Computed values

r²SCAN+rVV10 gives K$_{2}$S$_{6}$Sc$_{2}$Zr (C2/m) a calculated band gap of 1.8 eV.

DFT (r2SCAN) predicts that Au$_{2}$In$_{3}$Sr (C2/m) has a mean Bader charge (Sr) of 1.45 e, a mean Bader charge (Au) of -1.16 e and a mean Bader charge (In) of 0.29 e.

DFT (r2SCAN) gives Au$_{6}$SnZn (C2/m) a volume of 18 Å³ per atom.

DFT (r2SCAN) gives GdNpO$_{6}$Ra$_{2}$ (Fm$\bar{3}$m) a nearest neighbours (Np–O) of 2.14 Å, a nearest neighbours (Gd–O) of 2.28 Å and a nearest neighbours (Ra–O) of 3.13 Å.

hybrid DFT (HSE06) gives BaSr2MnSe4 (Cmcm) a calculated least direct gap of 2.77 eV.

DFT (r2SCAN) predicts that Au$_{2}$La$_{5}$Sb (I4/mcm) has a plasma frequency of 2.19 eV, a rms Fermi velocity of 2.46 ×10⁵ m/s, a resistivity times mean free path of 27.4 ×10⁻¹⁶ Ω m², a lowest plasma frequency of 1.77 eV, a highest plasma frequency of 2.37 eV and a resistivity times mean free path along best axis of 24.0 ×10⁻¹⁶ Ω m².

GW (G0W0@HSE06) predicts that AgCuIn2Se4 (I-4) has a quasiparticle weight at valence top of 0.74 and a quasiparticle weight at conduction bottom of 0.78.

DFT (r2SCAN) predicts that La2Ir3CuSn4 (P-4m2) has a unscreened plasma energy of free electrons of 3.81 eV, a least unscreened plasma energy over polarisations of 2.04 eV, a lowest plasmon of 14.21 eV, a plasmonic quality −ε1/ε2 at 633 nm of 0.18, a sunlight absorbed by an opaque piece of 43 % and a daylight through a 10 nm film of 36 %.

r²SCAN+rVV10 gives SSe$_{5}$Sn$_{6}$ (C2/m) a mean Bader basin volume (Sn) of 23.3 Å³, a mean Bader basin volume (Se) of 29.9 Å³ and a mean Bader basin volume (S) of 27.1 Å³.

GW (G0W0@r²SCAN) gives t-O$_{2}$Zr a calculated least direct gap of 6.15 eV, a quasiparticle weight at valence top of 0.77, a quasiparticle weight at conduction bottom of 0.81, a calculated band gap with spin-orbit coupling of 6.06 eV and a calculated least direct gap with spin-orbit coupling of 6.14 eV. When it is measured, the band gap is 5.8 eV (tetragonal). When O2Zr (tetragonal, P42/nmc) is measured, the smallest direct gap is 5.87 eV (film, nanostructure, 5 nm layers in Al2O3 nanolaminate, Al2O3 absorption subtracted, optical transmission and reflection).

r²SCAN+rVV10 gives RbBiSeS (R3m) a quadrupole coupling size (S) of 3.15 MHz and a highest NQR line (S) of 1.58 MHz.

DFT (r2SCAN) gives Mo$_{2}$Zr (P6$_{3}$/mmc) an interband ε2 (0.5 eV) of 42, an interband ε2 (0.75 eV) of 63, an interband ε2 (1 eV) of 63, an interband ε2 (1.25 eV) of 53, an interband ε2 (1.5 eV) of 44 and an interband ε2 (2 eV) of 32.